Simulation summary

We ran r²SCAN on Mg₂Rh₃Bi (P3̄m1) and found that its number of electrons in occupied 4d states per Rh atom is 8.7, its normalized first moment of the occupied Rh 4d projected density of states about EF is -2.65 eV, its number of electrons in occupied 6s states per Bi atom is 1.6, its normalized first moment of the occupied Bi 6s projected density of states about EF is -12.51 eV, its number of electrons in occupied 6p states per Bi atom is 3.4 and its normalized first moment of the occupied Bi 6p projected density of states about EF is -4.93 eV. We ran r²SCAN+rVV10 on K₃YPu₂S₆ (C2/m) and found that its number of electrons in occupied 3p states per S atom is 4.8 and its centre of gravity of the occupied S 3p states with respect to the top of the valence band is -2.78 eV. We ran r²SCAN+rVV10 on C₁₈H₁₇N₃ (P1̄) and found that its number of electrons in occupied 2p states per C atom is 2.8, its centre of gravity of the occupied C 2p states with respect to the top of the valence band is -4.90 eV, its number of electrons in occupied 1s states per H atom is 0.7, its centre of gravity of the occupied H 1s states with respect to the top of the valence band is -5.18 eV, its number of electrons in occupied 2p states per N atom is 3.5 and its centre of gravity of the occupied N 2p states with respect to the top of the valence band is -3.47 eV. We ran r²SCAN on Zr₁₁Fe₄Zn₉ (Cmmm) and found that its number of electrons in occupied 4d states per Zr atom is 3.4, its normalized first moment of the occupied Zr 4d projected density of states about EF is -1.83 eV, its number of electrons in occupied 3d states per Fe atom is 6.9, its normalized first moment of the occupied Fe 3d projected density of states about EF is -1.98 eV, its number of electrons in occupied 3d states per Zn atom is 9.9 and its normalized first moment of the occupied Zn 3d projected density of states about EF is -7.13 eV. When Ti₃VMo₄ (Immm) is calculated with r²SCAN, the number of electrons in occupied 3d states per Ti atom is 2.9, the normalized first moment of the occupied Ti 3d projected density of states about EF is -1.51 eV, the number of electrons in occupied 3d states per V atom is 3.9, the normalized first moment of the occupied V 3d projected density of states about EF is -1.53 eV, the number of electrons in occupied 4d states per Mo atom is 5.4 and the normalized first moment of the occupied Mo 4d projected density of states about EF is -2.08 eV. When MnSbSe2I (C2/m) is calculated with r²SCAN+rVV10, the number of electrons in occupied 3d states per Mn atom is 5.3, the centre of gravity of the occupied Mn 3d states with respect to the top of the valence band is -2.97 eV, the number of electrons in occupied 5s states per Sb atom is 1.9, the centre of gravity of the occupied Sb 5s states with respect to the top of the valence band is -8.59 eV, the number of electrons in occupied 5p states per Sb atom is 2.5 and the number of electrons in occupied 4p states per Se atom is 4.6. We ran r²SCAN on La₂ScCu₂ (P4/mbm) and found that its number of electrons in occupied 5d states per La atom is 2.6, its normalized first moment of the occupied La 5d projected density of states about EF is -1.62 eV, its number of electrons in occupied 4f states per La atom is 0.2, its normalized first moment of the occupied La 4f projected density of states about EF is -1.26 eV, its number of electrons in occupied 3d states per Sc atom is 1.6 and its normalized first moment of the occupied Sc 3d projected density of states about EF is -0.92 eV. We ran r²SCAN on Ti2VB2 (P4/mbm) and found that its number of electrons in occupied 3d states per Ti atom is 2.9, its normalized first moment of the occupied Ti 3d projected density of states about EF is -2.02 eV, its number of electrons in occupied 3d states per V atom is 3.8, its normalized first moment of the occupied V 3d projected density of states about EF is -1.80 eV, its number of electrons in occupied 2p states per B atom is 2.7 and its normalized first moment of the occupied B 2p projected density of states about EF is -3.02 eV.